Computed values

Task: estimate the mBEEF result for AsP3Te6 (space group Cm, monoclinic) (remark: doubtful: it includes the strain energy of another functional's geometry).
Answer: energy of mixing from As2Te3 and P2Te3 in the C2/m structure 10.59 meV/atom